formula & symmetry & case & method & remark & summed spin population Σρ(Ir) [electrons] & summed spin population Σρ(O) [electrons] & summed spin population Σρ(Ti) [electrons] \\
\hline
rutile TiO2 & P42/mnm & Ir on Ti's site, charge +3, spin 1, about D2h symmetry & HSE06 & the ground state is unsure & 1.05 & 0.95 & 0.00 \\